Computed values

With ωB97X-D3(BJ), we obtain for the product complex of the gas-phase abstraction Ti(CH3)Cl3 + H → Ti(CH3)Cl2 + HCl (doublet) an entropy at 298 K and 1 bar relative to the separated reactants of -66.0 J/(mol K), a total Hirshfeld charge on the first reactant's atoms of -0.14 e and a net spin population on the first reactant's atoms of 0.99.
With ωB97X-D3(BJ), we obtain for an intermediate in the gas-phase formation of MoH(O)2F and AlH2F from MoO2F2 and AlH3 via ligand exchange (singlet, whose only reacting bonds are the old Mo-F and the new Mo-H, off the path) an entropy at 298 K and 1 bar relative to the separated reactants of -150.6 J/(mol K), a Mo-Al distance (additional bond between the two reactants) of 2.69 Å, a Mo-Al Mayer bond order (additional bond between the two reactants) of 0.13, a O-Al distance (shorter additional bond between the two reactants) of 1.89 Å, a O-Al Mayer bond order (shorter additional bond between the two reactants) of 0.64 and a O-Al distance (longer additional bond between the two reactants) of 1.98 Å.
With ωB97X-D3(BJ), we obtain for the product complex of the gas-phase reaction Hf(CH3)2Cp2 + Si(OH)2(OSiH3)2 → Hf(OSi(OH)(OSiH3)2)(CH3)2Cp + CpH (singlet; second reactant: a molecular model of a geminal silanol; surface modeled: silica) an entropy at 298 K and 1 bar relative to the separated reactants of -169.5 J/(mol K) and a total Hirshfeld charge on the first reactant's atoms of 0.28 e.
With ωB97X-D3(BJ), we obtain for the complex formed between HfI4 and SiH(NH2)3 in the gas phase before they react to yield HfHI3 and SiI(NH2)3 (singlet; second reactant: a molecular model of a hydride on nitride; surface modeled: silicon nitride) an entropy at 298 K and 1 bar relative to the separated reactants of -176.5 J/(mol K), a Hf-N distance (additional bond between the two reactants) of 2.34 Å, a Hf-N Mayer bond order (additional bond between the two reactants) of 0.46, a Hf-Si distance (additional bond between the two reactants) of 2.99 Å, a Hf-Si Mayer bond order (additional bond between the two reactants) of 0.22 and a total Hirshfeld charge on the first reactant's atoms of -0.28 e.
With ωB97X-D3(BJ), we obtain for the precomplex for the vapor-phase addition of HfCl4 to cyclic OSiH2OSiH2OSiH2 forming Hf(OSiH2OSiH2OSiH2Cl)Cl3 (singlet; second reactant: a molecular model of a siloxane ring of three Si; surface modeled: silica) an entropy at 298 K and 1 bar relative to the separated reactants of -150.2 J/(mol K) and a total Hirshfeld charge on the first reactant's atoms of -0.09 e.
Calculations on the product complex of the gas-phase ligand exchange MoOF4 + Al(CH3)3 → MoO(CH3)F3 + Al(CH3)2F (singlet) with ωB97X-D3(BJ) (ωB97X-V for some structures) yield an entropy at 298 K and 1 bar relative to the separated reactants of -171.6 J/(mol K).
With ωB97X-D3(BJ), we obtain for the complex formed between CH3CH2SH and Si(OH)(OSiH3)3 in the gas phase before they react to yield H2O and Si(OSiH3)3(SCH2CH3) (singlet; second reactant: a molecular model of a lone silanol; surface modeled: silica) an entropy at 298 K and 1 bar relative to the separated reactants of -184.4 J/(mol K) and a total Hirshfeld charge on the first reactant's atoms of 0.11 e.
Calculations on the product complex of the gas-phase protolysis Ir(C2H4)2Cp + CH3OH → Ir(C2H4)2(CH3O) + CpH (singlet) with ωB97X-D3(BJ) yield an entropy at 298 K and 1 bar relative to the separated reactants of -179.5 J/(mol K) and a total Hirshfeld charge on the first reactant's atoms of 0.17 e.
Calculations on the reactant complex of the gas-phase reaction MoO2Br2 + C6H5OH → MoO2(OC6H5)Br + HBr (singlet; second reactant: a molecular model of a phenolic hydroxyl; surface modeled: an oxidised carbon mask, or a resist) with ωB97X-D3(BJ) yield an entropy at 298 K and 1 bar relative to the separated reactants of -165.5 J/(mol K) and a total Hirshfeld charge on the first reactant's atoms of -0.12 e.
Calculations on the precomplex for the vapor-phase addition of Al(CH3)3 to cyclic NHSiH2NHSiH2 forming Al(NHSiH2NHSiH2CH3)(CH3)2 (singlet; second reactant: a molecular model of a silazane ring of two Si; surface modeled: silicon nitride) with ωB97X-D3(BJ) (remark: a structure keeps a stray imaginary mode) yield an entropy at 298 K and 1 bar relative to the separated reactants of -171.3 J/(mol K).
With ωB97X-D3(BJ), we obtain for the reactant complex of the gas-phase reaction Al(CH3CH(CH3)O)(CH3)2 + Si(OH)(OSiH3)3 → Al(CH3CH(CH3)O)(CH3)(OH) + Si(CH3)(OSiH3)3 (singlet; second reactant: a molecular model of a lone silanol; surface modeled: silica) an entropy at 298 K and 1 bar relative to the separated reactants of -253.2 J/(mol K), a Al-O distance (additional bond between the two reactants) of 1.96 Å, a Al-O Mayer bond order (additional bond between the two reactants) of 0.46 and a total Hirshfeld charge on the first reactant's atoms of -0.14 e.
Calculations on the reactant complex of the gas-phase insertion TaCl5 + SiCl2 → Ta(SiCl3)Cl4 (singlet) with ωB97X-D3(BJ) yield an entropy at 298 K and 1 bar relative to the separated reactants of -166.3 J/(mol K), a Ta-Cl distance (additional bond between the two reactants) of 2.53 Å, a Ta-Cl Mayer bond order (additional bond between the two reactants) of 0.58 and a total Hirshfeld charge on the first reactant's atoms of 0.02 e.
With ωB97X-D3(BJ), we obtain for the product adduct in the gas-phase ligand-exchange reaction of ZnCl2 with AlI3 to give ZnClI and AlClI2 (spin-zero state) an entropy at 298 K and 1 bar relative to the separated reactants of -151.4 J/(mol K), a Zn-I distance (additional bond between the two reactants) of 2.67 Å, a Zn-I Mayer bond order (additional bond between the two reactants) of 0.61, a Cl-Al distance (additional bond between the two reactants) of 2.18 Å, a Cl-Al Mayer bond order (additional bond between the two reactants) of 0.86 and a total Hirshfeld charge on the first reactant's atoms of 0.10 e.
With ωB97X-D3(BJ), we obtain for the product complex for the gas-phase silylation reaction SiH3N(CH3)2 + SiH2Cl2 → SiH3SiHCl2 + HN(CH3)2 (spin-zero state) an entropy at 298 K and 1 bar relative to the separated reactants of -164.6 J/(mol K), a N-Si distance (additional bond between the two reactants) of 2.23 Å, a N-Si Mayer bond order (additional bond between the two reactants) of 0.41 and a total Hirshfeld charge on the first reactant's atoms of 0.08 e.
Calculations on the reactant complex of the gas-phase abstraction Ru(EtCp)(dmpd) + H → Ru(cyclo[C(CHCH3)CHCHCHCH])(dmpd) + H2 (doublet; dmpd: 2,4-dimethylpentadienyl) with ωB97X-D3(BJ) yield an entropy at 298 K and 1 bar relative to the separated reactants of -60.1 J/(mol K), a total Hirshfeld charge on the first reactant's atoms of -0.02 e and a net spin population on the first reactant's atoms of 0.03.
Calculations on the precursor complex in the gas-phase ligand metathesis of AlF3 with Al(CH3)3 giving Al(CH3)F2 and Al(CH3)2F (spin-zero state) with ωB97X-D3(BJ) yield an entropy at 298 K and 1 bar relative to the separated reactants of -137.2 J/(mol K) and a total Hirshfeld charge on the first reactant's atoms of -0.34 e.
Calculations on the reactant complex of the gas-phase abstraction Ru(C2H5)Cp(CO)2 + NH2 → Ru(C2H4)Cp(CO)2 + NH3 (spin-1/2 state) with ωB97X-D3(BJ) yield an entropy at 298 K and 1 bar relative to the separated reactants of -104.3 J/(mol K), a total Hirshfeld charge on the first reactant's atoms of -0.03 e and a net spin population on the first reactant's atoms of 0.02.
With ωB97X-D3(BJ), we obtain for the reactant complex of the gas-phase abstraction Ir(MeCp)(cod) + H → Ir(cyclo[CH2CH2CHCHCH2CHCHCH])(MeCp) + H2 (doublet; cod: 1,5-cyclooctadiene) an entropy at 298 K and 1 bar relative to the separated reactants of -61.6 J/(mol K), a total Hirshfeld charge on the first reactant's atoms of -0.02 e and a net spin population on the first reactant's atoms of 0.02.
With ωB97X-D3(BJ), we obtain for an intermediate in the gas-phase formation of MoOCl2I and AlClI2 from MoOCl3 and AlI3 via ligand exchange (doublet, with both the old and the new bonds) an entropy at 298 K and 1 bar relative to the separated reactants of -188.5 J/(mol K), a total Hirshfeld charge on the first reactant's atoms of -0.02 e and a net spin population on the first reactant's atoms of 0.97.
Calculations on the product adduct in the gas-phase ligand-exchange reaction of TiF4 with Zn(C2H5)2 to give Ti(C2H5)F3 and Zn(C2H5)F (spin-zero state) with ωB97X-D3(BJ) yield an entropy at 298 K and 1 bar relative to the separated reactants of -150.3 J/(mol K), a F-Zn distance (additional bond between the two reactants) of 2.01 Å, a F-Zn Mayer bond order (additional bond between the two reactants) of 0.30 and a total Hirshfeld charge on the first reactant's atoms of -0.38 e.
Calculations on the complex formed between MoCl5 and C6H5OH in the gas phase before they react to yield Mo(OC6H5)Cl4 and HCl (doublet; second reactant: a molecular model of a phenolic hydroxyl; surface modeled: an oxidised carbon mask, or a resist) with ωB97X-D3(BJ) yield an entropy at 298 K and 1 bar relative to the separated reactants of -174.1 J/(mol K), a total Hirshfeld charge on the first reactant's atoms of -0.15 e and a net spin population on the first reactant's atoms of 1.00.
Calculations on the product complex of the gas-phase ligand exchange Mo(N(CH3)2)4 + BH3 → MoH(N(CH3)2)3 + BH2N(CH3)2 (spin-zero state) with ωB97X-D3(BJ) (ωB97X-V for some structures) yield an entropy at 298 K and 1 bar relative to the separated reactants of -176.4 J/(mol K).
With ωB97X-D3(BJ), we obtain for the precursor complex in the gas-phase ligand metathesis of Co(CH2CHCH2)(CO)3 with AlH3 giving CoH(CO)3 and AlH2(CH2CHCH2) (spin-zero state) an entropy at 298 K and 1 bar relative to the separated reactants of -157.6 J/(mol K), a Co-Al distance (additional bond between the two reactants) of 2.72 Å, a Co-Al Mayer bond order (additional bond between the two reactants) of 0.29 and a total Hirshfeld charge on the first reactant's atoms of 0.30 e.
With ωB97X-D3(BJ), we obtain for the precomplex for the vapor-phase addition of MoCl5 to cyclic OSiH2OSiH2OSiH2 forming Mo(OSiH2OSiH2OSiH2Cl)Cl4 (doublet; second reactant: a molecular model of a siloxane ring of three Si; surface modeled: silica) an entropy at 298 K and 1 bar relative to the separated reactants of -180.8 J/(mol K), a total Hirshfeld charge on the first reactant's atoms of 0.01 e and a net spin population on the first reactant's atoms of 0.98.
With ωB97X-D3(BJ), we obtain for the reactant complex of the gas-phase abstraction Mo((CH3)3CN)2(N(CH3)2)2 + H → Mo(CH3C(CH2)(CH3)N)((CH3)3CN)(N(CH3)2)2 + H2 (spin-1/2 state) an entropy at 298 K and 1 bar relative to the separated reactants of -109.9 J/(mol K), a Mo-H distance (additional bond between the two reactants) of 1.74 Å, a Mo-H Mayer bond order (additional bond between the two reactants) of 0.84, a total Hirshfeld charge on the first reactant's atoms of 0.13 e and a net spin population on the first reactant's atoms of 0.95.
With ωB97X-D3(BJ), we obtain for the precomplex for the vapor-phase addition of HN(CH3)2 to cyclic OSiH2OSiH2OSiH2OSiH2 forming CH3N(CH3)SiH2OSiH2OSiH2OSiH2OH (singlet; second reactant: a molecular model of a siloxane ring of four Si; surface modeled: silica) an entropy at 298 K and 1 bar relative to the separated reactants of -171.5 J/(mol K) and a total Hirshfeld charge on the first reactant's atoms of 0.26 e.
With ωB97X-D3(BJ), we obtain for the ReCl4···HCl complex in the exit channel of the gas-phase abstraction reaction between ReCl5 and atomic hydrogen (2S + 1 = 4) an entropy at 298 K and 1 bar relative to the separated reactants of -66.9 J/(mol K), a total Hirshfeld charge on the first reactant's atoms of -0.16 e and a net spin population on the first reactant's atoms of 3.00.
With ωB97X-D3(BJ), we obtain for the product complex of the gas-phase silylation Ni(CH2CHCH2)Cp + SiH4 → Ni(SiH3)Cp + CH3CHCH2 (singlet) an entropy at 298 K and 1 bar relative to the separated reactants of -139.7 J/(mol K), a C-Si distance (additional bond between the two reactants) of 2.92 Å, a C-Si Mayer bond order (additional bond between the two reactants) of 0.13 and a total Hirshfeld charge on the first reactant's atoms of 0.04 e.
Calculations on the complex formed between HfI4 and Si(CH3)(OSiH3)3 in the gas phase before they react to yield Hf(CH3)I3 and SiI(OSiH3)3 (singlet; second reactant: a molecular model of a methyl; surface modeled: a low-k organosilicate) with ωB97X-D3(BJ) yield an entropy at 298 K and 1 bar relative to the separated reactants of -197.3 J/(mol K), a Hf-O distance (additional bond between the two reactants) of 2.24 Å, a Hf-O Mayer bond order (additional bond between the two reactants) of 0.35 and a total Hirshfeld charge on the first reactant's atoms of -0.10 e.
With ωB97X-D3(BJ), we obtain for the product complex of the gas-phase reaction Si(CH3)2(N(CH3)2)2 + Si(NH2)(OSiH3)3 → Si(CH3)2(N(CH3)2)(NHSi(OSiH3)3) + HN(CH3)2 (singlet; second reactant: a molecular model of an amino group on oxide; surface modeled: silicon oxynitride) an entropy at 298 K and 1 bar relative to the separated reactants of -213.3 J/(mol K) and a total Hirshfeld charge on the first reactant's atoms of 0.18 e.
With ωB97X-D3(BJ), we obtain for the reactant complex of the gas-phase insertion Ni(tmeda)Cl2 + SiH2 → Ni(SiH2Cl)(tmeda)Cl (triplet; tmeda: tetramethylethylenediamine) an entropy at 298 K and 1 bar relative to the separated reactants of -163.4 J/(mol K), a Ni-H distance (additional bond between the two reactants) of 1.77 Å, a Ni-H Mayer bond order (additional bond between the two reactants) of 0.30, a total Hirshfeld charge on the first reactant's atoms of 0.18 e and a net spin population on the first reactant's atoms of 1.90.
With ωB97X-D3(BJ), we obtain for the reactant complex of the gas-phase reaction HfCl4 + cyclo[NHSiH2NHSiH2] → Hf(cyclo[NSiH2NHSiH2])Cl3 + HCl (singlet; second reactant: a molecular model of a silazane ring of two Si; surface modeled: silicon nitride) (remark: a structure keeps a stray imaginary mode) an entropy at 298 K and 1 bar relative to the separated reactants of -164.9 J/(mol K).